Computed values

the gas-phase dissociation Mg(OiPr)2⁻ → Mg(OiPr)⁻ + OiPr was studied in ωB97M-V//ωB97X-D3(BJ) (remark: not checked against measurements), where its fragmentation energy at 0 K equals 3.14 eV.

One impact of a neutral 5 eV Cl atom on Si(100)-(2×1):Br with one Br per dimer Si atom (normal incidence, aimed 0.1 Å from the highest Si atom, on a line passing 0.77 Å from an Br 2.1 Å above the top and 0.10 Å from an Si at the top, slab at 0 K, depths below the host's highest atom, negative above it) was studied in r2SCAN molecular dynamics (remark: one trajectory, not a mean), where its potential energy gain after 1.3 fs equals -0.29 eV, its potential energy gain after 13 fs equals -0.35 eV, its potential energy gain after 24.7 fs equals -0.32 eV, its potential energy gain after 36.7 fs equals 0.91 eV, its potential energy gain after 45.6 fs equals 2.95 eV and its potential energy gain after 57.5 fs equals 1.08 eV.

The fluorine interstitial in CNTi₂ (I4₁/amd, no. 141) (most stable site, F takes a site of N and pushes that atom out, F next to 6 Ti and 2 C and 1 N, one N atom moved from its own site to a site of C, host C displaced off the lattice sites) was studied in r²SCAN, where its closest F-Ti contact equals 2.12 Å, its closest F-C contact equals 2.40 Å, its closest F-N contact equals 2.75 Å and its F offset from the closest perfect-lattice N position (a vacancy) equals 0.36 Å.

The vacancy-germanium pair (V_Si–Ge_Si) in low quartz (silicon dioxide) (energetically preferred configuration in each charge state) was studied in HSE (remark: depends on the cell's size; not checked against measurements), where its relaxation volume of the defect with charge 0 equals -9.4 Å³, its biaxial strain coefficient of the formation energy, (001) plane, tensile strain positive, charge state q = 0 equals -76 meV/%, its rate of change of the formation energy with uniaxial-stress tensile strain along [100], q = 0, lowest value over orientations equals -111 meV/% and its highest slope of formation energy vs. tensile strain among defect orientations, uniaxial stress along [100], charge 0 equals 55 meV/%.

Within RPBE//rev-vdW-DF2, the reaction SiN(C(CH3)(NCH3))(CH3)* → Me-amd* + Si* on Ni/Si-terminated NiSi(010) (axes b < a < c) (Me-amd: N,N'-dimethylacetamidinate) (remark: not checked against measurements) is found to have a reaction energy relative to isolated adsorbed species, without coadsorbate interactions of -0.25 eV.

Within r2SCAN molecular dynamics, a primary knock-on sulfur atom in MoS₂ (molybdenum(IV) sulfide) (2H, 3-fold Mo-coordinated PKA, 150 atoms, T = 0 K, r2SCAN+rVV10 lattice constants, PKA direction [-0.11 -0.89 1 -0.55] at 104° to a bond, impact parameter 1.1 Å on the S atom 4.7 Å ahead, one run, E_PKA = 14.3 eV) is found to have an excess potential energy over the defect-free crystal at t = 3.65 fs of 0.61 eV, an excess potential energy over the defect-free crystal at t = 6.15 fs of 1.44 eV, an excess potential energy over the defect-free crystal at t = 8.73 fs of 2.40 eV, an excess potential energy over the defect-free crystal at t = 12.81 fs of 3.88 eV, an excess potential energy over the defect-free crystal at t = 18.71 fs of 5.64 eV and an excess potential energy over the defect-free crystal at t = 26.84 fs of 6.86 eV.

Within GGA-PBEsol, the band of the Al-N stretch of N bonded to Al and two C (mixed with the symmetric N-C stretch of CH3 bonded to N; one mode per cell) at the reacting site after the step SiMe3(NMe2) → SiMe3* + NMe2* on bare AlN(10-10) surface with no adsorbates (in-plane cell area of 0.9 nm²) (remark: the product may have lower forms) is found to have a ν̃_harm of 618 cm⁻¹.

Within optB88-vdW on rev-vdW-DF2 geometries, an ordered monolayer of the phosphonic acid C4H11O3P (R-PO(OH)2 → RPO3H* + ½ H2, R = butyl) on bare Ti(0001) (4.49 molecules per nm², 1 per cell) (remark: not checked against measurements; r2SCAN+rVV10's magnetism here may be an artefact; noisy by about 0.05 eV) is found to have a φ (uncoated substrate) of 4.58 eV.

Within optB88-vdW//rev-vdW-DF2, H transfer to the surface (SiH₃Cl* → SiH₂Cl* + H*) on the Si-terminated (112) slab of tetragonal MoSi₂ with a preadsorbed Br layer of 6.5 atoms nm⁻² (in-plane cell area 1.24 nm²) (remark: the same calculation in rev-vdW-DF2 missed its lab check on clean surfaces' barriers; the layer has a lower arrangement that the search missed; the barrier may be too high, as the path starts above the reactants' lowest state; the surface itself rearranges; the layer rearranges into a higher form than its reference, and a lower one may exist; it binds differently on the clean surface) is found to have a transition-state destabilization relative to the clean surface, both energies referenced to the gas (positive = less stable) of 0.63 eV.

Within RPBE//r2SCAN+rVV10, the reaction WF5* → WF4* + F* (further dissociation; following WF6 → WF5* + F*; the grafted W is bonded to two O of the surface) on m-ZrO₂(-111) (clean) (A = 1.33 nm² per surface cell) (remark: not checked against measurements) is found to have an energy barrier of 0.61 eV and a ΔE‡_rev of 0.68 eV.

an excess boron atom in a-WN (in one cell, at the most stable site, with nearby atoms N 1.45, N 1.47, N 1.48, W 2.50, W 2.69, W 2.82, W 2.92 Å away) was studied in r²SCAN (remark: a most stable site has a host atom moved to another place, and a lower one may have been missed; a learned potential made the glass), where its lowest of the three B vibrational frequencies with host atoms fixed equals 470 cm⁻¹, its middle of the three B normal-mode frequencies in a rigid host equals 901 cm⁻¹ and its ω_max of the three B vibrational modes in the frozen-host approximation equals 995 cm⁻¹.

Within r2SCAN on HSE06 geometries, the copper-magnesium pair (Cuᵢ–Mg_Al) in α-aluminium oxide (charge -1, spin 1/2, about C3 symmetry, nucleus: O with 3 Al at 1.79 to 1.85 Å and 1 Mg at 2.20 Å, 1.79 Å from the atom with the most spin, mean of 3 alike) (remark: this charge is never the stable one) is found to have a CQ(¹⁷O) of 2.70 MHz and an atomic spin population (Voronoi partitioning) of 0.015 electrons.

Within r²SCAN, vacancy-mediated migration of molybdenum in NbAl₃ (niobium trialuminide) (I4/mmm, no. 139) (initial configuration Mo on Al site plus V(Al), ground-state pair has Mo shifted to the Nb site) (remark: not checked against measurements; the host rearranges differently round the pair and the lone vacancy) is found to have a solute–vacancy binding energy (positive = attractive) of 1.07 eV.

Within RPBE on r2SCAN geometries, Os migration by the vacancy mechanism in RhAl (Pm-3m) (starting from Os on Al's site and a vacancy of Al, whose lowest pair has Os moved to Rh's site) (remark: not checked against measurements; an upper bound; activation energies built on it missed their lab check) is found to have an activation energy for migration in three dimensions of 2.30 eV and a highest saddle-point energy for solute jumps, relative to the most stable solute–vacancy pair of 2.05 eV.

The band of the bend of OH bonded to two Hf (the higher in wavenumber of 2 such; 3 modes per cell) at the reacting site before the step O-H* + TaCl5 → O-TaCl4* + HCl on hydroxylated monoclinic HfO2(-111), with 2.3 terminal OH and 2.3 bridging OH per nm² (1.3 nm² cell) was studied in GGA-PBEsol (remark: not checked against measurements), where its integrated IR absorption intensity per cell, polarised along the surface normal equals 1.4 km/mol.

A rhenium-on-zirconium substitution in Pb₂ZrTiO₆ (PZT 50/50) (R3m, no. 160) was studied in r²SCAN, where its Re–O nearest-neighbour bond length for charge +3 equals 1.81 Å, its Δr(Re) from the lattice site, q = +3 equals 0.13 Å, its Re–O nearest-neighbour bond length for charge +2 equals 1.78 Å, its Δr(Re) from the lattice site, q = +2 equals 0.12 Å, its Re–O nearest-neighbour bond length for charge +1 equals 1.87 Å and its Δr(Re) from the lattice site, q = +1 equals 0.11 Å.

Within HSE, interstitial H in the HfSiO₄/Si(001) interface region (0.2 Å into the amorphous HfSiO4 from interface 1, the upper (001) face of Si against HfSiO4, bonded to 1 Hf + 1 Si at charge +1, bonded to 1 Si at charge -1, Fermi level at the VBM of Si, against H2 molecules) (remark: one site in one model; not checked against measurements) is found to have an E_f (q = -1) of 1.55 eV.

Within DFT-LDA, TiO₂ in the rutile structure with Ti partially replaced by Lu and Ta (1 and 1, respectively, in 16 formula units) (lowest-energy config. found, stress = 0, SG Cm, ideal rutile axes, a ≤ b) (remark: not checked against measurements; the rutile cell can't hold a distortion that may lower it) is found to have a length of lattice vector a of 4.583 Å, a b-axis lattice constant of 4.583 Å, a c of 2.954 Å, a unit-cell volume per formula unit (V/Z) of 31.03 Å³ and a maximum deviation of the cell angles from 90° of 0.3 °.

hydrogen interstitial defect in amorphous In-Ga-Zn oxide of metal composition In:Ga:Zn = 4:1:1 was studied in HSE06 (relaxed in HSE06) (remark: a learned potential made the glass; not checked against measurements; the RPA puts such levels lower in energy), where its σ[ε(+1/-1)] over sites (q = -1: hydride only) equals 0.17 eV.

Within r²SCAN, V2AlC (P63/mmc) (MAX-phase structure, in shear on (10-10) along [-12-10], other stresses relaxed) is found to have a shear component of the Cauchy stress at an imposed shear strain of 1.4% of 1.85 GPa, a shear component of the Cauchy stress at an imposed shear strain of 3.5% of 4.52 GPa, a shear component of the Cauchy stress at an imposed shear strain of 7% of 8.86 GPa, a shear component of the Cauchy stress at an imposed shear strain of 10.5% of 13.3 GPa, a shear component of the Cauchy stress at an imposed shear strain of 14% of 17.5 GPa and a shear component of the Cauchy stress at an imposed shear strain of 17.5% of 21.0 GPa.

Within r2SCAN+rVV10, a slab model of the orthorhombic Pca21 ZrO₂ (001) surface (free-standing, 6 cation layers) (c-axis polar slab, 1×2 periodicity, 2 × (OH⁻ on the positive, H⁺ on the negative face), 1 La_Zr and 1 F_O per 53 Å² cell, dopants in the top cation layer of the P+ surface) (remark: not checked against measurements) is found to have a La doping energy relative to hexagonal La₂O₃ and HF as reactants and monoclinic ZrO₂ and H₂O as products of -2.292 eV per La.

Within TASK, Ta3B4 (Immm) (remark: not checked against measurements) is found to have a G/A (ballistic) across (111) of 0.715 ×10¹⁵ S/m² and an average Sharvin conductance per unit area over all plane orientations of 0.699 ×10¹⁵ S/m².

A Zn atom (bonded to 4 O at 1.87 to 2.11 Å) in amorphous gallium-zinc oxide (1:5 Ga:Zn) (quenched sample no. 5, free of defects) was studied in r2SCAN with semicore states (remark: such values missed their lab check; a learned potential made the glass), where its ⁶⁷Zn quadrupole coupling constant (C_Q) equals 25.5 MHz.

breakdown of Co(CO)₂(NO) already adsorbed on Al/Co-terminated CoAl(110) into Co(CO)₂* and NO* was studied in harmonic transition-state theory on optB88-vdW//rev-vdW-DF2 (remark: the same calculation in rev-vdW-DF2 missed its lab check on barriers; a ligand is bound by another atom than usual), where its log10(k_rev/s⁻¹) at 300 °C, per site at unit coverages equals 4.8.

Within optB86b-vdW on r2SCAN geometries, vacancy-mediated migration of rhodium in TiSi (titanium monosilicide) (Pnma, no. 62) (substituting for Si, with an Si vacancy partner, cell setting b < c < a) (remark: the same calculation in r2SCAN missed its lab check; an upper bound) is found to have an activation energy for diffusion with a frozen-in vacancy concentration of 1.84 eV.

Within RPBE//r2SCAN+rVV10, the etch step *RuO2F + *F → RuO2F2(g) (the Ru is an adatom, and takes F from the terrace) on Ru(10-10) with 1.1 F per nm² on its terrace (0.92 nm² cell) (remark: not checked against measurements; its electronic state is in doubt; r2SCAN+rVV10's magnetism here may be an artefact; the initial surface has a lower form) is found to have a ΔEr for forming the separated products of 5.09 eV, a reaction energy with the products still adsorbed of 1.36 eV and a reaction energy to the adsorbed product in its lowest form found of 0.41 eV.

Al on Zr's site next to Ti on Hf's site in HfZrO4 (Pc) (polar orthorhombic phase, Hf and Zr in alternate (001) planes, charge -2, spin 1/2, about C1 symmetry, nucleus: Al with 6 O at 1.91 to 2.12 Å, part of the defect, 4.11 Å from the atom with the most spin) was studied in DD-PBE0 on HSE06 geometries, where its ²⁷Al quadrupolar coupling constant equals -4.27 MHz and its atomic spin population (Voronoi partitioning) equals 0.000 electrons.

Within r²SCAN, Cl substituting for Al at the coincidence interface of RuAl(110) with O-terminated α-quartz SiO2(0001) (substituting on the most compressed Al site, one solute atom per 1.26 nm², matched at 10:6 surface cells, rotated by 0°, SiO2 strained by 1.1% and -1%) (remark: not checked against measurements; an idealized interface, with no sites tried inside the SiO2; the partner has distorted; may not be fully relaxed; the host has moments that may be an artifact; the interface was relaxed in a higher electronic state) is found to have a segregation energy from substitutional solution in the RuAl bulk (negative when the solute is bound) of -2.91 eV.

Within HISS, the vacancy-boron pair (V_Si–B_C) in 4H-silicon carbide (on the C h site and the Si h site, net spin polarization 0 μB in the +1 charge state and 1 μB in the 0 charge state) (remark: one charge is never the lowest (negative U); the same atoms are lower as another defect; the spin is unsure; it has rearranged away from the named sites) is found to have a ΔQ (+1/0) of 1.72 amu^½ Å and a largest shift in atomic position between the relaxed +1 and 0 charge states of 0.19 Å.

Within PBE0-D3(BJ)/SMD//B3LYP-D4, cleavage of the Ge–O bond in Ge(OH)₃-OH by OH⁻ in aqueous solution (associative attack at 1 molar etchant, with 3 more water molecules included explicitly) (remark: this method missed its lab check) is found to have a G_rel of the reactant complex (RC) at 25 °C, with the infinitely separated reactants set to zero of -6.2 kJ/mol, a free energy of TS1 (Ge–O formation with H transfer) relative to the isolated reactants at 25 °C of 26.8 kJ/mol, a Gibbs energy of the addition intermediate at 25 °C measured from the isolated reactants of -7.5 kJ/mol, a ΔG‡ of TS2 (Ge–O scission with 2 H transfers, 25 °C) measured from the separated reactants of 28.9 kJ/mol and a Gibbs free energy of the product complex relative to the separated reactants at 25 °C of -5.5 kJ/mol.

the reaction SiH3N(CH3)2* → SiH2N(CH3)2* + H* on Co/Si-terminated CoSi(100) precovered with 2.6 acac per nm² (1.56 nm² cell, acac: acetylacetonate) was studied in rev-vdW-DF2 (remark: this method missed its lab check on clean surfaces' barriers; it may split as it lands), where its barrier height from the adsorbed reactant to the transition state equals 0.16 eV.

the gas-phase protolysis Sn(OH)2Cl2 + H2O → Sn(OH)3Cl + HCl was studied in ωB97M-V//ωB97X-D3(BJ), where its 298 K reaction enthalpy equals 55.2 kJ/mol, its ΔrG(100 °C, 1 bar) equals 53.7 kJ/mol, its ΔrG(200 °C, 1 bar) equals 53.1 kJ/mol, its ΔrG(300 °C, 1 bar) equals 52.3 kJ/mol and its ΔrG(400 °C, 1 bar) equals 51.5 kJ/mol.